Calculated properties

## Ba$_2$O$_6$PTa [#123]
revPBE results
density of electronic states g(E) within roughly 0.2 eV on either side of the Fermi level: 0.048 states/eV per atom

## Na$_2$O$_4$PbSn [#187], at 10 GPa
revTPSS results
density of electronic states g(E) within roughly 0.2 eV on either side of the Fermi level: 0.133 states/eV per atom

## BrPV [#187]
DFT-r2SCAN results
remark: doubtful
density of electronic states g(E) within roughly 0.2 eV on either side of the Fermi level: 0.539 states/eV per atom

## Cu2NI [I-4m2], at 8 GPa
DFT-PBE results
density of electronic states g(E) within roughly 0.2 eV on either side of the Fermi level: 0.624 states/eV per atom
Fermi-surface average of v$_F$: 3.609 10⁵ m/s

## Pd$_4$S [#114]
DFT-PBEsol results
density of electronic states g(E) within roughly 0.2 eV on either side of the Fermi level: 0.509 states/eV per atom

## Pb2Hg2SeSTe2 [No. 25], lattice parameters set to Cd2Hg2SeSTe2 values
DFT-PBEsol results
density of electronic states g(E) within roughly 0.2 eV on either side of the Fermi level: 0.163 states/eV per atom

## Al$_2$CoRu [#225], -2.4% uniaxial strain along [111]
DFT-PBE results
density of electronic states g(E) within roughly 0.2 eV on either side of the Fermi level: 0.506 states/eV per atom
Fermi-surface average of v$_F$: 4.714 10⁵ m/s
ΔE vs. the undeformed cell: 7.481 meV/atom
axial stress under uniaxial loading (tensile positive): -8.171 GPa

## H$_5$Ti$_4$ [#111], +3% biaxial strain in the (001) plane, other dimensions held
SCAN results
density of electronic states g(E) within roughly 0.2 eV on either side of the Fermi level: 0.561 states/eV per atom

## MoTe$_2$, two-dimensional crystal, +3% biaxial strain in its plane
BLYP results
remark: doubtful
density of electronic states g(E) within roughly 0.2 eV on either side of the Fermi level: 0.266 states/eV per atom

## CoNi$_3$Sn$_4$ [#10]
DFT-PBEsol results
density of electronic states g(E) within roughly 0.2 eV on either side of the Fermi level: 0.561 states/eV per atom

## ZrTiN2 [R-3m], -1% biaxial strain in the (0001) plane
DFT (LDA) results
density of electronic states g(E) within roughly 0.2 eV on either side of the Fermi level: 0.370 states/eV per atom
ΔE vs. the undeformed cell: 3.201 meV/atom
half-trace of the in-plane stress tensor (compression negative): -4.913 GPa

## GeIr$_2$Si [#4]
PBE+rVV10L results
remark: doubtful
density of electronic states g(E) within roughly 0.2 eV on either side of the Fermi level: 0.120 states/eV per atom

## NbNi$_2$Zr [#6], -3.6% uniaxial strain along [010]
DFT (LDA) results
density of electronic states g(E) within roughly 0.2 eV on either side of the Fermi level: 1.110 states/eV per atom
Fermi-surface average of v$_F$: 2.133 10⁵ m/s

## Co$_2$FeMn [#99], +1% uniaxial strain along [100]
DFT (LDA) results
remark: doubtful
density of electronic states g(E) within roughly 0.2 eV on either side of the Fermi level: 1.543 states/eV per atom
Fermi-surface average of v$_F$: 2.580 10⁵ m/s
spin polarization near E$_F$: -15.87 %
largest local magnetic moment (spin contribution): 1.415 μB

## NbO$_6$RuSr$_2$ [#87]
DFT-r2SCAN results
density of electronic states g(E) within roughly 0.2 eV on either side of the Fermi level: 0.305 states/eV per atom
spin polarization near E$_F$: -99.81 %
largest local magnetic moment (spin contribution): 0.800 μB

## FO$_2$V [#123], on the lattice of NbO2F
rSCAN results
density of electronic states g(E) within roughly 0.2 eV on either side of the Fermi level: 0.279 states/eV per atom
Fermi-surface average of v$_F$: 3.893 10⁵ m/s
largest local magnetic moment (spin contribution): 0.709 μB

## AuInSe$_2$ [#156]
DFT-r2SCAN results
density of electronic states g(E) within roughly 0.2 eV on either side of the Fermi level: 0.164 states/eV per atom

## FeNiGe2 [Pmc21]
WC results
density of electronic states g(E) within roughly 0.2 eV on either side of the Fermi level: 0.764 states/eV per atom
spin polarization near E$_F$: -52.65 %
largest local magnetic moment (spin contribution): 1.116 μB

## GeMoSi$_3$Ti$_3$ [#6], -3% uniaxial strain along [100], other dimensions held
DFT (LDA) results
density of electronic states g(E) within roughly 0.2 eV on either side of the Fermi level: 0.577 states/eV per atom

## CdRh [#194]
DFT-r2SCAN results
density of electronic states g(E) within roughly 0.2 eV on either side of the Fermi level: 0.660 states/eV per atom
Fermi-surface average of v$_F$: 5.556 10⁵ m/s

## rock-salt NdS, +2.4% uniaxial strain along [001], other dimensions held
DFT-PBE results
density of electronic states g(E) within roughly 0.2 eV on either side of the Fermi level: 1.878 states/eV per atom
Fermi-surface average of v$_F$: 1.267 10⁵ m/s
spin polarization near E$_F$: 85.04 %
largest local magnetic moment (spin contribution): 3.383 μB
ΔE vs. the undeformed cell: 6.872 meV/atom
axial stress under uniaxial loading (tensile positive): 3.431 GPa

## Co$_3$PbSi$_2$Ti$_3$ [#189]
DFT-r2SCAN results
density of electronic states g(E) within roughly 0.2 eV on either side of the Fermi level: 0.724 states/eV per atom

## HfZrSe2Te2 [P2/m], on the lattice of HfPtSe2Te2
rev-vdW-DF2 results
density of electronic states g(E) within roughly 0.2 eV on either side of the Fermi level: 0.234 states/eV per atom

## AuLi$_2$Sn [#216], +1.2% biaxial strain in the (111) plane
PBEsol+D3(BJ) results
density of electronic states g(E) within roughly 0.2 eV on either side of the Fermi level: 0.258 states/eV per atom
Fermi-surface average of v$_F$: 10.35 10⁵ m/s

## 1T-Se$_2$Ti, +2% biaxial strain in the (0001) plane
r²SCAN+D3(BJ) results
density of electronic states g(E) within roughly 0.2 eV on either side of the Fermi level: 0.214 states/eV per atom
Fermi-surface average of v$_F$: 2.650 10⁵ m/s
ΔE vs. the undeformed cell: 6.906 meV/atom
half-trace of the in-plane stress tensor (compression negative): 2.541 GPa

## Sb$_4$SrZn$_4$Zr [#10]
DFT-r2SCAN results
density of electronic states g(E) within roughly 0.2 eV on either side of the Fermi level: 0.423 states/eV per atom

## Fe$_2$PdPt [#47]
PW91 results
density of electronic states g(E) within roughly 0.2 eV on either side of the Fermi level: 0.636 states/eV per atom
Fermi-surface average of v$_F$: 4.469 10⁵ m/s
spin polarization near E$_F$: -45.93 %
largest local magnetic moment (spin contribution): 2.887 μB

## zinc-blende NTc
DFT-PBE results
density of electronic states g(E) within roughly 0.2 eV on either side of the Fermi level: 0.619 states/eV per atom
Fermi-surface average of v$_F$: 2.396 10⁵ m/s
relative energy E$_{rel}$ vs. the NiAs-type polymorph: -22.25 meV/atom

## Si$_2$TiV [#65], +3% uniaxial strain along [001], other dimensions held
MS2 results
density of electronic states g(E) within roughly 0.2 eV on either side of the Fermi level: 0.638 states/eV per atom
Fermi-surface average of v$_F$: 3.456 10⁵ m/s
ΔE vs. the undeformed cell: 10.22 meV/atom
axial stress under uniaxial loading (tensile positive): 7.820 GPa

## Cl$_4$CuNi [#65]
revPBE results
density of electronic states g(E) within roughly 0.2 eV on either side of the Fermi level: 0.490 states/eV per atom
spin polarization near E$_F$: 85.75 %
largest local magnetic moment (spin contribution): 1.188 μB

## AgMo [#129]
DFT-PBEsol results
density of electronic states g(E) within roughly 0.2 eV on either side of the Fermi level: 0.756 states/eV per atom
Fermi-surface average of v$_F$: 4.056 10⁵ m/s

## CoMnNiPd [#25], +1.5% biaxial strain in the (100) plane
DFT-PBEsol results
density of electronic states g(E) within roughly 0.2 eV on either side of the Fermi level: 0.809 states/eV per atom
Fermi-surface average of v$_F$: 2.853 10⁵ m/s
spin polarization near E$_F$: -41.26 %
largest local magnetic moment (spin contribution): 3.280 μB
ΔE vs. the undeformed cell: 6.420 meV/atom
half-trace of the in-plane stress tensor (compression negative): 5.531 GPa